First-principles data

Crystal; Space group; Case; Method; Remark; Principal component of the ¹¹¹Cd A tensor smallest in absolute value [MHz]; ¹¹¹Cd principal hyperfine coupling of intermediate magnitude [MHz]; Largest-magnitude eigenvalue of the ¹¹¹Cd hyperfine tensor A [MHz]
zinc-blende gallium monophosphide; -; vacancy–cadmium complex (VP–CdGa), charge +1, spin 1/2, about Cs symmetry, nucleus: Cd with 3 P at 2.49 Å, part of the defect, 3.96 Å from the atom with the most spin; HSE06; "this charge is never the stable one; the isotropic part lacks core polarization"; -52.5; -52.6; -133
carbon; #227; substitutional cadmium (CdC), charge +1, spin 3/2, about Td symmetry, nucleus: Cd with 12 C at 1.92 to 2.58 Å, part of the defect, 1.92 Å from the atom with the most spin; HSE06; the isotropic part lacks core polarization; 452; 452; 452